Calculated properties

Q: What does r²SCAN+rVV10 give for Tl3PaSn2S6 (C2/m)?
A: The 5s orbital population per Sn atom (occupied states) is 1.9, the occupied Sn 5s band centre relative to the VBM is -4.95 eV, the 5p orbital population per Sn atom (occupied states) is 1.5, the 3p orbital population per S atom (occupied states) is 4.5 and the occupied S 3p band centre relative to the VBM is -2.57 eV.

Q: What does r²SCAN+rVV10 give for Sr4InS5 (I4)?
A: The cell volume per atom is 26.4 Å3/atom.

Q: What does r²SCAN give for Sc4HfIn5 (P4/mmm)?
A: The small-sphere absorption in water over the 400–700 nm range is 14 μm²/μm³ and the small-sphere absorption in water over the 700–1350 nm range is 7.5 μm²/μm³.

Task: estimate the r²SCAN+rVV10 result for monoclinic Y4AuTe2S (P2/m).
Answer: intraband plasma frequency 2.56 eV, √⟨v_F²⟩ 3.49 ×10⁵ m/s, resistivity–mean free path product (ρλ) 28.3 ×10⁻¹⁶ Ω m², minimum plasma frequency 1.96 eV, largest principal plasma frequency 2.85 eV and ρλ product along the best axis 23.0 ×10⁻¹⁶ Ω m²